CuAlₓGa₁₋ₓTe₂ (x = 0.25) (I4̄2d), configurationally random alloy by r2SCAN+rVV10 → mixing enthalpy 0.4 meV/atom, regular-solution interaction parameter 0.008 eV per shared site, volumetric mass density 5.82 g/cc, volume in excess of the Vegard's law prediction 0.0 %